MACE-MPA-0 (machine-learned potential) run on Zr₅Zn (space group P-62m, hexagonal) finished: E_form = 0.0 eV per atom
rev-vdW-DF2 run on full-Heusler ScPd₂Sn finished: E_form = -0.8 eV per atom